Simulation summary

LAK + Boltzmann transport with a constant mean free path predicts that o-ScRuSi (relaxed using the r2SCAN functional, b the shortest axis and c the longest) (remark: the same calculation in r2SCAN missed its lab check; so anisotropic that a polycrystal's value can lie far from the mean) has an apparent carrier density from the size of the mean Hall coefficient at 295 K of 1.57 ×10²² cm⁻³ and a Hall mobility at 295 K per nm of mean free path of 2.90 cm²/(V s). r²SCAN+rVV10 predicts that RuCp2 adsorbed on bare monoclinic WO3(001) (coverage 0.92 per nm², intact) (remark: the gap nearly closes, so it's sensitive to the cell and method) has a net Bader charge on the adsorbate of 0.29 e, a vacuum level shift on adsorption of -1.30 eV and a magnitude of the adsorbate's Hirshfeld spin moment of 0.23 μB. HSE06 on r²SCAN+rVV10 geometries predicts that ZrO$_{2}$ (Pca2₁) ((111) film, equibiaxial strain 0%, lowest known unconstrained path from this search for polarization switching in 32 f.u.) (remark: not checked against measurements) has a switching barrier of 40.9 meV per formula unit. DD-PBE0 on HSE06 geometries predicts that the point defect N$_{\mathrm{Al}}$ in AlN (charge +1, spin 1/2, about Cs symmetry, nucleus: Al with 4 N at 1.86 to 2.11 Å, 3.12 Å from the atom with the most spin) (remark: the isotropic part lacks core polarization) has an isotropic ²⁷Al hyperfine coupling a of 24.2 MHz and an axial ²⁷Al hyperfine coupling b (A∥ = a + 2b) of 3.20 MHz. HSE06 on r²SCAN geometries gives an In atom (neighbours O at 2.00, 2.10, 2.12 and 2.21 Å; H at 1.96 Å; nearest metal In at 3.05 Å; 1.96 Å from the defect) at an O vacancy holding one H (charge +1; as H on metal; the missing O was bonded to 4 In; nearest metals In at 2.2 Å, In at 2.2 Å, In at 2.3 Å, In at 2.3 Å and In at 3.4 Å) in In-Ga-Zn oxide (amorphous, 10:1:1 metal atomic ratio) (remark: such values missed their lab check, which had only other elements; a learned potential made the glass) a quadrupole coupling C_Q of ¹¹⁵In of 223 MHz and a field-gradient asymmetry η of 0.67. HSE06 (partly with r²SCAN force constants) + T-matrix and Boltzmann transport predicts that Be on In's site in ZnInGaO4 (R3m) (ordered model, charge -1, Be relaxed off the site, no free-carrier scattering, 1e20 defects/cm³) (remark: the same calculation in r2SCAN missed its lab check on dopants that give free carriers; the defect's scattering is probably a little low; the real, disordered material conducts heat much less well) has a mean phonon-defect scattering rate from the force-constant change alone (0.5 THz) of 0.017 ns⁻¹, a mean phonon-defect scattering rate from the force-constant change alone (1 THz) of 0.29 ns⁻¹, a mean phonon-defect scattering rate from the force-constant change alone (1.5 THz) of 1.5 ns⁻¹, a mean phonon-defect scattering rate from the force-constant change alone (2 THz) of 6.3 ns⁻¹, a mean phonon-defect scattering rate from the force-constant change alone (3 THz) of 64 ns⁻¹ and a mean phonon-defect scattering rate from the force-constant change alone (4 THz) of 96 ns⁻¹. rev-vdW-DF2//r²SCAN+rVV10 predicts that the reaction Zr* + 4 F* + 2 Hacac(g) → Zr vacancy + ZrF2(acac)2(g) + 2 HF(g) at a top Zr atom (originally bonded to 6 F) on β-ZrF4(-111) (1.80 nm² cell) (remark: r2SCAN+rVV10 missed its lab check on which materials etch) has an overall reaction energy per atom removed of 1.79 eV. scalar-relativistic r²SCAN predicts that the isolated neutral O–Mg diatomic system (lowest-lying electronic state obtained) has a highest occupied orbital energy (0.3 Å apart) of -7.71 eV, a highest occupied orbital energy (0.35 Å apart) of -6.81 eV, a highest occupied orbital energy (0.4 Å apart) of -5.72 eV, a highest occupied orbital energy (0.45 Å apart) of -5.10 eV, a highest occupied orbital energy (0.5 Å apart) of -4.78 eV and a highest occupied orbital energy (0.6 Å apart) of -4.53 eV. DFT-r2SCAN predicts that a symmetric [1$\bar{1}$0] tilt grain boundary on the (112) plane of C11b MoSi$_{2}$ containing Mn in place of Mo (4.89 solutes per nm² of boundary) has a shortest Mn-Si distance of 2.41 Å, a Bader charge of the Mn solute of 0.23 e and an expansion normal to the boundary, relative to the clean one of -0.07 Å. HSE06-D3(BJ)//r²SCAN+rVV10 predicts that the reaction Hf(NMe2)4 → Hf(NMe2)3* + NMe2* (Hf(NMe2)4 = tetrakis(dimethylamido)hafnium) at a full inhibitor layer of acetylacetone (enol) (bound by Hacac + OH* → C5H7O2* + H2O; 2.8 per nm²) on Cu$_{2}$O(100) with 5.6×10¹⁴ cm⁻² bridging OH (copper native oxide model) (in-plane cell area 1.43 nm²) (remark: not checked against measurements; in the adsorbed product the ligand only bridges to the surface) has a reaction energy (from the separated reactants to the adsorbed products) of 2.41 eV. r²SCAN+rVV10 gives RuO4 adsorbed on a full inhibitor layer of acetic acid (bound by AcOH → C2H3O2* + ½ H2; 7.6 per nm²), less one molecule per cell, on clean (0001) surface of ruthenium (in-plane cell area 1.57 nm²) a shortest distance from the molecule's O to the surface's Ru of 1.94 Å, a height of the precursor's Ru above the undisturbed layer's top heavy atom of -1.4 Å and a net Bader charge of the adsorbed molecule of -1.30 e. HSE06 on r²SCAN+rVV10 geometries predicts that a substrate-free HfO$_{2}$ film 8 cation layers thick, cut parallel to the (001) plane of the tetragonal P42/nmc crystal (indexed with a = 3.6 Å, b = 3.6 Å, c = 5.2 Å, no adsorbates) (remark: not checked against measurements; the k-mesh can miss a band edge) has an electron affinity (from the bulk band edge, mean of both faces) of 2.84 eV. r²SCAN+rVV10//rev-vdW-DF2 gives the (111) face of Mo$_{3}$Al (Pm$\bar{3}$n) (outer planes as cut: Mo3/Al/Mo3/Al at depths of 0.0/0.7/1.4/2.1 Å) (remark: not checked against measurements) a surface energy (at mid-range chemical potentials) of 3.8 J/m². r²SCAN+rVV10 predicts that MoO2Br2 adsorbed on a full inhibitor layer of butanethiol (bound by BuSH → C4H9S* + ½ H2; 5.6 per nm²) on pristine TiN(100) (in-plane cell area 1.78 nm²) (remark: not checked against measurements; the reference layer relaxed to a lower form) has a molecular adsorption energy (negative if bound) of -0.41 eV. r²SCAN ΔSCF predicts that In on Si's site next to Te on Si's site in diamond cubic Si (Fd-3m) (charge +1, atom: Si with 3 Si at 2.34 to 2.35 Å and 1 Te at 2.59 Å, 2.6 Å from the defect) (remark: such values missed their lab check; one k-point can split like atoms by about 0.3 eV; the frozen core may make Si's shifts 10 to 20% too large) has a core-level Si 2p binding-energy shift (relative to the perfect crystal) of 0.96 eV, an initial-state part of the Si 2p shift (relative to the perfect crystal) of 1.01 eV and a final-state (screening) part of the Si 2p shift (relative to the perfect crystal) of -0.05 eV. PBEsol ΔSCF on r²SCAN geometries gives a Si atom (bonded to 3 O at 1.62 to 1.67 Å and 1 Si at 2.49 Å; 1.3 Å from the defect's centre; 2.9 Å into the amorphous SiO2 from the electrode's outer plane) at an O vacancy (3.8 Å into the amorphous SiO2 from the electrode's outer plane) in a stack of a-SiO$_{2}$ between two Ru(0001) contacts (1.1 extra O/nm²) (remark: atoms' shifts narrowly missed their lab check; one small model of the interface; the frozen core made Si's shifts 12% too large in test molecules) a core-level Si 2p binding-energy shift (relative to the same atom without the defect) of -0.41 eV, an initial-state part of the Si 2p shift (relative to the same atom without the defect) of -0.03 eV and a final-state (screening) part of the Si 2p shift (relative to the same atom without the defect) of -0.38 eV. PBE0-D3(BJ)//ωB97X-D3(BJ) predicts that the gas-phase ion-pair formation e⁻ + HfCl3(OSiMe3) → HfCl3⁻ + OSiMe3⁺ (rearranged) + e⁻ (remark: not checked against measurements) has a thermochemical threshold energy at 0 K of 10.88 eV. DFT-HSE06 predicts that the point defect Ba$_{\mathrm{Mg}}$ in MgAl$_{2}$O$_{4}$ spinel (remark: a charge may not be stable) has a zero phonon line (electron capture at charge +1) of 6.40 eV, a relaxation energy (electron capture at charge +1) of 1.12 eV, a mean phonon energy (electron capture at charge +1) of 79 meV, a lower bound on the Huang Rhys factor (electron capture at charge +1) of 14.1, a classical barrier to nonradiative capture (electron capture at charge +1) of 6.24 eV and an emission peak if radiative (electron capture at charge +1) of 5.28 eV. r²SCAN with semicore states gives an O atom (bonded to 2 In, 1 Ga and 1 Zn at 1.90 to 2.41 Å) in In-Ga-Zn oxide (amorphous, 3:1:2 metal atomic ratio) (sample 1, generated by quenching, no defect introduced) (remark: such values missed their lab check; a learned potential made the glass) a quadrupole coupling C_Q of ¹⁷O of 3.53 MHz. B2GP-PLYP-D3(BJ)//ωB97X-D3(BJ) gives the gas-phase dissociative electron attachment e⁻ + TiCl3(OtBu) → TiCl2(OtBu) + Cl⁻ (remark: not checked against measurements) a thermochemical threshold energy at 0 K of 0.69 eV. DFT-r2SCAN gives Ti substituting for Al at the (211) twin boundary in θ-CuAl2 (one solute atom per 0.74 nm²) (remark: not checked against measurements) a Rice-Wang change in the work of separation per solute atom (negative if embrittling) (solute left where the cleavage finds it) of 1.24 eV, a change in the work of separation per area (solute left where the cleavage finds it) of 0.27 J/m² and a free-surface segregation energy from a substitutional site in bulk CuAl2 (negative if bound) (solute left where the cleavage finds it) of 0.67 eV. CCSD(T)//ωB97X-D3(BJ) gives the gas-phase dissociative ionization e⁻ + MgEt(OH) → MgEt + OH⁺ + 2 e⁻ (remark: not checked against measurements) a thermochemical threshold energy at 0 K of 17.74 eV. scalar-relativistic PBE0 predicts that the isolated neutral He–Tc diatomic system (pair energy minus the sum of the isolated-atom energies, lowest state found) (remark: not checked against measurements) has an interaction energy (0.07 Å apart) of 10160.2 eV, an interaction energy (0.1 Å apart) of 5924.1 eV, an interaction energy (0.125 Å apart) of 4095.5 eV, an interaction energy (0.15 Å apart) of 2966.6 eV, an interaction energy (0.2 Å apart) of 1732.3 eV and an interaction energy (0.25 Å apart) of 1124.9 eV. r²SCAN-D4//ωB97X-D3(BJ) predicts that the gas-phase dissociative electron attachment e⁻ + Ta(vinyl)Cl4 → TaCl4⁻ + C2H3 (remark: not checked against measurements; a ground state's spin is unsure) has a thermochemical threshold energy at 0 K of 0.94 eV.